Simulation summary

Task: estimate the MACE-MPA-0 (machine-learned potential) result for Nb₂VTaO₁₀ (P1) (biaxially strained by -3% in the (010) plane).
Answer: volume 13.7 A^3/atom

Q: What does rev-vdW-DF2 give for ReHfS₂Se₂ (P3m1)?
A: The volume is 21.1 A^3/atom.

Q: What does r²SCAN give for InLiOTe (Pmm2) ((001) biaxial strain, ε∥ = +1.6%, ε⊥ = 0)?
A: The density of states within about 0.2 eV of the Fermi energy is 0.198 states/eV per atom and the average Fermi velocity is 4.277 10⁵ m/s.

Task: estimate the PBEsol result for NiCoGeSi (Pmm2) ((100) biaxial strain, ε∥ = -3%, ε⊥ = 0) (remark: doubtful: the average over energy may be far from the value at the Fermi level itself, and can even change the other way).
Answer: density of states within about 0.2 eV of the Fermi energy 0.497 states/eV per atom

Q: What does WC give for A15 V3Si (Pm-3n) (on the lattice of V3Ge) (remark: doubtful: the average over energy may be far from the value at the Fermi level itself, and can even change the other way)?
A: The density of states within about 0.2 eV of the Fermi energy is 1.575 states/eV per atom.

Q: What does PBE+D3(BJ) give for bayerite (H₃AlO₃) ((100) biaxial strain, ε∥ = -3%, ε⊥ = 0)?
A: The computed bandgap energy is 5.89 eV.

Q: What does r²SCAN give for a two-dimensional crystal of MoSnS₄ (remark: doubtful: it includes the strain energy of another functional's geometry)?
A: The formation energy per atom is -0.38 eV/atom.

Q: What does PBE give for Al₃P₂Sb (P3m1)?
A: The lowest zone-centre optic mode frequency (negative when imaginary) is 61.87 cm-1.